First-principles data

We ran PBE on orthorhombic S4SnTi [Imma, No. 74] and found that its lowest optical phonon frequency at Γ (imaginary shown as negative) is -138.3 cm-1.
We ran r2SCAN on tetragonal PTa [I41md, No. 109] and found that its lowest optical phonon frequency at Γ (imaginary shown as negative) is 141.1 cm-1.
We ran GFN1-xTB (tight binding) on InP (ε_[001] = +2.4%, uniaxial) and found that its lowest optical phonon frequency at Γ (imaginary shown as negative) is 328.5 cm-1.
When hexagonal S2W [P63/mmc, No. 194] (+4.5% biaxial strain parallel to (0001)) is calculated with PBE+D3(BJ), the lowest optical phonon frequency at Γ (imaginary shown as negative) is 24.71 cm-1 and the direction-averaged optical dielectric constant is 12.39. Experimentally, unstrained S2W (3R, R3m) has an electronic permittivity of 6.8 (along c, from reflectance at 0.83 um, at liquid-nitrogen temperature).
When trigonal BrNNi2 [P3m1, No. 156] is calculated with LDA, the lowest optical phonon frequency at Γ (imaginary shown as negative) is 45.34 cm-1.
When tetragonal NNbTa [P4/nmm, No. 129] is calculated with SevenNet-0 (machine-learned potential), the lowest optical phonon frequency at Γ (imaginary shown as negative) is 51.45 cm-1.
When GeSi3 [P3m1] (-1.5% biaxial strain in the (0001) plane) is calculated with GFN1-xTB (tight binding), the lowest optical phonon frequency at Γ (imaginary shown as negative) is 75.38 cm-1.
We ran PBEsol on marcasite-type P2Ru [Pnnm, No. 58] (+1.5% biaxial strain parallel to (100)) and found that its lowest optical phonon frequency at Γ (imaginary shown as negative) is 191.1 cm-1.
We ran GFN1-xTB (tight binding) on trigonal C5Si4Sn [P3m1, No. 156] and found that its lowest optical phonon frequency at Γ (imaginary shown as negative) is 88.05 cm-1.
When rhombohedral As3Ga7P4 [R3m, No. 160] is calculated with PET-OMat-S (machine-learned potential), the lowest optical phonon frequency at Γ (imaginary shown as negative) is 37.87 cm-1.
We ran r2SCAN on triclinic NbO4Sb [P-1, No. 2] and found that its lowest optical phonon frequency at Γ (imaginary shown as negative) is 47.34 cm-1, its direction-averaged optical dielectric constant is 5.218 and its zero-frequency electronic refractive index (directional average) is 2.284. In the lab, NbO4Sb (stibiocolumbite, Pna21) shows a refractive index of 2.3977 (at 589 nm, least principal value, natural mineral, may contain Ta).
When trigonal Mo2Nb [P-3m1, No. 164] is calculated with r2SCAN, the lowest optical phonon frequency at Γ (imaginary shown as negative) is 203.7 cm-1.
We ran r2SCAN on Nb2CSn MAX phase [P63/mmc] and found that its lowest optical phonon frequency at Γ (imaginary shown as negative) is 75.96 cm-1.
We ran PBEsol on trigonal CCdSSi [P3m1, No. 156] and found that its lowest optical phonon frequency at Γ (imaginary shown as negative) is 80.08 cm-1.
We ran PET-OMat-S (machine-learned potential) on monoclinic Al2Ga3P2Sb3 [Cm, No. 8] and found that its lowest optical phonon frequency at Γ (imaginary shown as negative) is 51.72 cm-1.
When PNbS4 [I-4] (-1% biaxial strain in the (001) plane) is calculated with PBEsol, the lowest optical phonon frequency at Γ (imaginary shown as negative) is 99.38 cm-1.
When monoclinic CoPt3Si4 [Pm, No. 6] is calculated with PET-OMat-S (machine-learned potential), the lowest optical phonon frequency at Γ (imaginary shown as negative) is 51.24 cm-1.
We ran MACE-MPA-0 (machine-learned potential) on monoclinic Ag5In3O4 [C2/m, No. 12] and found that its lowest optical phonon frequency at Γ (imaginary shown as negative) is -51.44 cm-1.
When tetragonal O3PbTi is calculated with PBEsol, the lowest optical phonon frequency at Γ (imaginary shown as negative) is 89.34 cm-1, the direction-averaged optical dielectric constant is 7.189, the zero-frequency electronic refractive index (directional average) is 2.681 and the linear birefringence (e-ray index minus o-ray index) is -0.109. In experiments on O3PbTi (P4mm), the electronic permittivity is 6.25 and the refractive index is 2.75 (tetragonal, at 589 nm).
We ran RPBE on AsIn (-4.5% biaxial strain parallel to (001)) and found that its lowest optical phonon frequency at Γ (imaginary shown as negative) is 201.7 cm-1.
When tetragonal CaIn2Te4 [I-4, No. 82] is calculated with SevenNet-l3i5+D3(BJ) (machine-learned potential), the lowest optical phonon frequency at Γ (imaginary shown as negative) is 41.59 cm-1.
When monoclinic Ni5Pt [C2/m, No. 12] is calculated with EAM (force field), the lowest optical phonon frequency at Γ (imaginary shown as negative) is 113.2 cm-1.
When hexagonal MoS2Te2W [P-6m2, No. 187] (ε_[1-100] = -3%, uniaxial) is calculated with rVV10, the lowest optical phonon frequency at Γ (imaginary shown as negative) is 22.92 cm-1.
When hcp Li [P63/mmc, No. 194] ([11-20], [1-100] shear strain component = +5.4%) is calculated with PBE, the lowest optical phonon frequency at Γ (imaginary shown as negative) is 104.5 cm-1.
When Bi5Sb3Te12 [Pm] is calculated with GFN1-xTB (tight binding) (remark: doubtful: it relaxed to a cell whose proportions differ from the given one's by over 8%), the lowest optical phonon frequency at Γ (imaginary shown as negative) is 19.98 cm-1.
When cubic GeMnRu2 [Fm-3m, No. 225] is calculated with PET-OMat-S (machine-learned potential) (remark: not the ground state), the lowest optical phonon frequency at Γ (imaginary shown as negative) is 188.0 cm-1.
We ran MACE-MPA-0 (machine-learned potential) on rhombohedral BrMg2P [R-3m, No. 166] and found that its lowest optical phonon frequency at Γ (imaginary shown as negative) is -44.28 cm-1.
We ran PBEsol on fergusonite NbO4Y [C2/c, No. 15] and found that its lowest optical phonon frequency at Γ (imaginary shown as negative) is 134.1 cm-1, its direction-averaged optical dielectric constant is 4.923 and its zero-frequency electronic refractive index (directional average) is 2.219.
We ran SevenNet-0 (machine-learned potential) on tetragonal O4PdSr2Zn [P4/mmm, No. 123] and found that its lowest optical phonon frequency at Γ (imaginary shown as negative) is -98.98 cm-1.
When trigonal Te is calculated with optB88-vdW, the lowest optical phonon frequency at Γ (imaginary shown as negative) is 87.86 cm-1.
We ran CHGNet 0.3.0 (machine-learned potential) on A-type O3Y2 [P-3m1, No. 164] ((10-10) plane strained biaxially by +2%, remaining dimensions unchanged) and found that its lowest optical phonon frequency at Γ (imaginary shown as negative) is 114.1 cm-1.
When orthorhombic CdHg2SeTe2 [Imm2, No. 44] is calculated with PET-OMat-S (machine-learned potential), the lowest optical phonon frequency at Γ (imaginary shown as negative) is 22.44 cm-1.